DFT results

When RuCo2NiSi4 (R-3m) is calculated with DFT-PBE, the density of states within about 0.2 eV of the Fermi energy is 0.391 states/eV per atom.
We ran DFT (LDA) on NbMo2 (I4/mmm) and found that its density of states within about 0.2 eV of the Fermi energy is 0.489 states/eV per atom and its average Fermi velocity is 7.642 10⁵ m/s.
When SrCaSn2O6 (Imm2) is calculated with SevenNet-l3i5+D3(BJ) (machine-learned potential), the ΔHf is -2.34 eV/atom.
When GeBiGaTe4 (I-4m2) is calculated with DFT-PBE, the ΔHf is -0.03 eV/atom.